First-principles data

orthorhombic ReBaN3 (Cmcm); HISS+SOC; density of states N(E) averaged over approximately EF ± 0.2 eV 0.283 states/eV per atom
hexagonal MoB4 (P6_3/mmc); HSE06; density of states N(E) averaged over approximately EF ± 0.2 eV 0.107 states/eV per atom
hexagonal BiTiS2 (P-6m2), strained +1.8% in shear between [11-20] and [0001]; r2SCAN (remark: doubtful); mean magnitude of the group velocity on the Fermi surface 7.145 10⁵ m/s
monoclinic Y6Ge3Se2S (C2/m); TPSS (remark: doubtful: it includes the strain energy of another functional's geometry); enthalpy of mixing ΔH_mix from the R-3m end members Y2GeSe and Y2GeS 4.054 meV atom⁻¹
trigonal Au4Ge4BiSb3 (P3m1); HSE06; computed band-gap energy 0.0 eV
WPd2 (Immm); HSEsol; B0 289 GPa
monoclinic BiSc3Se4Cl4 (Cm); r2SCAN+D3(BJ); direction-averaged hole mass mh (harmonic mean) 2.186 mₑ; frequency of the highest optical mode at Γ in the computed cell 314.8 cm-1; enthalpy of mixing ΔH_mix from the P63mc end members BiSeCl and ScSeCl 0.697 meV atom⁻¹
hexagonal ZnRbP (P6_3/mmc); r2SCAN; ΔEf -0.5 eV atom⁻¹
orthorhombic HfYB4 (Immm); HISS; density of states N(E) averaged over approximately EF ± 0.2 eV 0.152 states/eV per atom
hexagonal ordered Rb0.5Li0.5O (P6_3/mmc); SevenNet-0 (machine-learned potential) (remark: without LO-TO splitting); top zone-centre optical mode 798 cm-1
tetragonal AuPtY2 (P4/mmm); HISS (remark: without LO-TO splitting); top zone-centre optical mode 194 cm-1
Al3Sn (Pm-3m); WC; density of states N(E) averaged over approximately EF ± 0.2 eV 0.419 states/eV per atom
Al3NPAs (Imm2), -0.5% uniaxial strain along [010]; r2SCAN; strain energy 0.209 meV atom⁻¹; σ_uniaxial (tensile > 0) -0.804 GPa
orthorhombic Rb3KBrCl3F4 (Amm2); SevenNet-l3i5 (machine-learned potential); ΔEf -1.9 eV atom⁻¹
Zr2TaC3 (Immm); MS-B86bl; ΔEf -0.8 eV atom⁻¹
trigonal Zr2VS6 (P-31m); r2SCAN+D3(BJ); density of states N(E) averaged over approximately EF ± 0.4 eV 0.354 states/eV per atom; DOS spin polarization near EF 85.47 %; largest single-site spin moment (m_max) 1.167 Bohr magnetons
tetragonal InAu2Cu (P4/mmm); r2SCAN (remark: without LO-TO splitting); top zone-centre optical mode 155 cm-1
hexagonal Ni2Si3 (P6_3/mmc); PBEsol; V/N 13 Å^3/atom
trigonal ScLaN2 (P3m1), fixed YScN2 cell; HSE06; computed band-gap energy 0.3 eV
orthorhombic ordered Hg0.75Zn0.25S0.5Te0.5 (Pmm2), +2.4% equibiaxial strain in (001), other strain components zero; r2SCAN; strain energy 10.70 meV atom⁻¹; ⟨σ∥⟩ (tension positive) 2.356 GPa
trigonal ZrSiC2 (P3m1), +2.4% (0001) biaxial strain; HSE06; computed band-gap energy 1.7 eV
Sr3CaMg2 (P4/mmm); PBEsol (remark: doubtful); intraband plasma frequency ωp (E ∥ c) 2.523 eV
tetragonal RbN3 (I4/mcm), fixed CsN3 cell; PBEsol; εs 11
cubic ZnCo2Fe (Fm-3m); PBEsol; density of states N(E) averaged over approximately EF ± 0.2 eV 0.725 states/eV per atom; mean magnitude of the group velocity on the Fermi surface 2.541 10⁵ m/s; DOS spin polarization near EF -45.42 %; isotropic shear modulus μ (Hill approximation) 84.14 GPa; VRH-averaged elastic modulus E 222.2 GPa; elastic modulus C11 249.0 GPa
Sc3In2Al (P4/mmm); r2SCAN; V/N 21 Å^3/atom
monoclinic NbAlO4 (P2/c); PET-OMAD-S (machine-learned potential); isotropic shear modulus μ (Hill approximation) 81.62 GPa; VRH-averaged elastic modulus E 216.1 GPa; Voigt-Reuss-Hill Poisson ratio ν_VRH 0.324; longitudinal acoustic velocity (polycrystalline average) 7.862 km/s; speed of sound (shear waves, polycrystal) 4.012 km/s; Debye temperature derived from elastic moduli 620.4 K
orthorhombic PdPtGeSi (Pmn2_1); OFR2; ΔEf -0.5 eV atom⁻¹
monoclinic ordered CsK0.5Na1.5H2F (C2); PBEsol; εs 12
tetragonal ordered Hg0.2Zn0.8Te (I-4m2); LDA; V/N 29 Å^3/atom
orthorhombic HfCuLaS4 (Imma); r2SCAN+D3(BJ)-ATM; computed direct gap Eg,dir 0.545 eV
orthorhombic CoFeMn2Ba2P4 (C222), under 9 GPa pressure; PET-OMAD-S (machine-learned potential); lowest ω_opt(Γ) (< 0 if imaginary) 118.9 cm-1
trigonal YKTe2 (P-3m1); PBEsol; V/N 35 Å^3/atom